Simulation summary

amorphous InSiSe (atomic ratio In:Si:Se = 17:29:54) / r2SCAN with HSE06's shift (remark: a learned potential made the glass) / index of refraction at 1550 nm: 2.761
amorphous Hf24.9Zr5.9Ba3.8O65.4 / r2SCAN with HSE06's shift (remark: a learned potential made the glass) / computed optical band gap (Tauc): 5.38 eV / index of refraction at 633 nm: 2.051
amorphous Sn8Se51S41 / r2SCAN with HSE06's shift (remark: a learned potential made the glass) / index of refraction at 1550 nm: 2.450
amorphous Sb40Ge7Te53 / r2SCAN with HSE06's shift (remark: a learned potential made the glass) / index of refraction at 1550 nm: 5.120
amorphous Zn38Sn33In29 oxide / r2SCAN with HSE06's shift (remark: a learned potential made the glass) / index of refraction at 633 nm: 2.108
amorphous La18.2Zr7.6Hf6.5Ti4O63.6 / r2SCAN (remark: a learned potential made the glass) / static relative permittivity: 23.1
amorphous AsSbTe (atomic ratio As:Sb:Te = 36:33:31) / r2SCAN with HSE06's shift (remark: a learned potential made the glass; this method failed a lab check: Tauc gap, between like materials) / computed optical band gap (Tauc): 0.432 eV
amorphous Ge21.2Zr7Ta3Bi2O66.8 / r2SCAN with HSE06's shift (remark: a learned potential made the glass) / computed optical band gap (Tauc): 4.94 eV / index of refraction at 633 nm: 1.841
amorphous Ta10.9Hf9.4Si9Nb1.9O68.8 / r2SCAN+rVV10 (remark: a learned potential made the glass) / ρ: 6.021 g/cm^3 / modulus of elasticity: 78.6 GPa / mean coordination of the cations: 5.14 / average distance between bonded atoms: 1.917 Å / formation energy per atom (E_form): -3.15 eV atom⁻¹
amorphous SiC:H (20 at.% Si, 42 at.% C and 38 at.% H, mass density 1.553 g cm⁻³) / r2SCAN+rVV10 (remark: a learned potential made the glass) / modulus of elasticity: 67.2 GPa / average distance between bonded atoms: 1.818 Å / formation energy per atom (E_form): 0.0892 eV atom⁻¹ / hydrostatic pressure P: -0.31 GPa
amorphous Zn32.2Si11.9O55.9 / r2SCAN (remark: a learned potential made the glass) / static relative permittivity: 9.11
amorphous Al26.8Pb10.3Si4.1O58.8 / r2SCAN+rVV10 (remark: a learned potential made the glass) / ρ: 4.700 g/cm^3 / modulus of elasticity: 79.2 GPa / mean coordination of the cations: 4.48 / average distance between bonded atoms: 1.982 Å / formation energy per atom (E_form): -2.79 eV atom⁻¹